Calculated properties

| Compound | Symmetry | Case | Method | Remark | Result |
|---|---|---|---|---|---|
| La+Nb co-substituted HfO2 with the tetragonal P42/nmc structure (cation-site fractions: 6.25% La, 6.25% Nb) | - | in-plane lattice fixed to the polar phase's (001) plane at -2% biaxial strain, most stable orientation of this phase, one Hf28La2Nb2O64 special quasirandom structure | r²SCAN | the same calculation in r2SCAN+rVV10 missed its lab check; the tetragonal cell is distorted, and is tetragonal only on average | energy relative to the polar Pca21 film 13.6 meV per formula unit |
| amorphous Al2O3 with a surface OH density of 7.2 nm⁻² | - | C atom (bonded to 2 H, O and C; one of 4 alike) of intact adsorbed Hf(OEt)4, θ = 0.45 nm⁻² | HSE06 ΔSCF on r2SCAN+rVV10 geometries | its lab check passed, but had no case like this; one small patch, and a learned potential made the glass; the surface is metastable, as it has a lower form; a bond of the surface opens | core-level C 1s binding energy (from the vacuum level of the adsorbate-free surface, calibrated to one measured line) 290.88 eV |
| rupture of the Si–N linkage upon OH⁻ attack on SiF3–NHSiH3 (a molecular model of silicon nitride) in aqueous media | - | 4 extra explicit H2O, [etchant] = 1 M, associative pathway | ωB97M-V/SMD//B3LYP-D4 | this method missed its lab check | electronic energy of the reactant complex relative to the separated reactants -60.3 kJ/mol; electronic energy of the first intermediate relative to the separated reactants (adduct) -154.1 kJ/mol; electronic energy of the second transition state relative to the separated reactants (H transfer) -80.7 kJ/mol; electronic energy of the second intermediate relative to the separated reactants (adduct) -88.5 kJ/mol; electronic energy of the third transition state relative to the separated reactants (H transfer) -85.4 kJ/mol; electronic energy of the third intermediate relative to the separated reactants (adduct) -114.4 kJ/mol |
| intact In–O bond close to the Al2O3/In0.5Ga0.5As(001) interface with cation termination | - | 0.5 Å into the amorphous Al2O3 from interface 1, the upper cation-terminated (001) face of In0.5Ga0.5As against Al2O3, total charge 0, reaction: among the atoms of In-O + H2, a step that breaks As-In, As-In, Ga-O, In-O and H-H and forms In-O, In-O, Ga-H and O-H | r²SCAN | one path at one site in one model; a more direct path may be much lower; the products have a lower arrangement; only H's modes are counted; not checked against measurements | zero-point correction to the forward barrier (with hydrogen) -0.054 eV; zero-point correction to the forward barrier (with deuterium) -0.038 eV; zero-point correction to the reverse barrier (with hydrogen) -0.129 eV; zero-point correction to the reverse barrier (with deuterium) -0.091 eV; zero-point correction to the reaction energy (with hydrogen) 0.075 eV; zero-point correction to the reaction energy (with deuterium) 0.053 eV |
| aqueous-phase reaction of HF, aided by H3O⁺, with the silicon nitride model compound SiF3-NHSi(NH2)3 to break the Si–N bond | - | explicit solvation by 3 extra waters, 1 molar etchant in preassociated form, associative channel | PBE0-D3(BJ)/SMD//B3LYP-D4 | this method missed its lab check; ωB97M-V's Si-N barriers are far below those from measured etch rates | Gibbs energy barrier at 25 °C (largest rise from the reactants or any minimum reached first) 35.3 kJ/mol; log10 of the Eyring rate per bond in s⁻¹ (25 °C, 1 mol/L of preassociated etchant) 6.6 |
| loss of one H atom from adsorbed CHCHCHCHCH to the Rh(100) surface, leaving CHCHCCHCH* and H* | - | - | rev-vdW-DF2 | this method missed its lab check | activation barrier from the adsorbed reactant 0.14 eV |
| (111)-oriented bixbyite Y2O3 with a bare surface | - | surface Y atom (bonded to 5 O, and to S of the adsorbate; 0.9 Å below the adsorbate-free surface's top heavy atom; one of 3 alike) beside reacted EtSH (split into C2H5S (on Y) and H (on O)), θ = 0.52 nm⁻² | r2SCAN on r2SCAN+rVV10 geometries | other products may be lower | Bader charge of Y (ground state) 2.19 e; Bader charge of Y (with the core hole, counting its charge) 2.48 e; range of the initial-state Y 3d5/2 shifts over the like atoms (highest less lowest) 0.24 eV |
| reaction Ta(NH3)Cp2* → Ta(NH3)(Cp)* + (Cp)* on N-terminated ε-TaN(10-11) | - | - | optB88-vdW//rev-vdW-DF2 | this method puts whole depositions too far uphill | reaction energy (each species adsorbed separately) -0.77 eV |
| acidic hydrolysis of Si(OH)2F-OH at the Si-O bond by H3O⁺ in aqueous solution | - | 3 extra explicit H2O, [etchant] = 1 M, associative pathway | LC-ωPBE-D3(BJ)/SMD//B3LYP-D4 | this method missed its lab check; the change with temperature is unreliable; probably too high, as the hydronium must stay beside the bond | log10 of the Eyring rate per bond in s⁻¹ (80 °C, 1 mol/L of etchant) 1.1; log10 of the Eyring rate per bond in s⁻¹ (160 °C, 1 mol/L of etchant) 1.3 |
| bulk solid phase of LaCl3 | P63/m | etch reaction LaCl3(s) + H2(g) → LaHCl2(g) + HCl(g) | RPBE//r2SCAN+rVV10 | only r2SCAN+rVV10 has a lab check's verdict | overall reaction energy per atom removed 3.83 eV |
| GdScO3 (perovskite) | - | single-domain (110) film, -2% biaxial epitaxial strain, Pnma, a_pc ≤ b_pc, at 0 K and constant strain | PBEsol | not checked against measurements | lowest principal static permittivity 23.0; middle principal static permittivity 27.4; highest principal static permittivity 27.7 |
| adjacent Re_Mo–O_Se complex in free-standing monolayer 2H-MoSe2 | - | - | rev-vdW-DF2 | - | most stable charge with Fermi level in mid gap 1 e |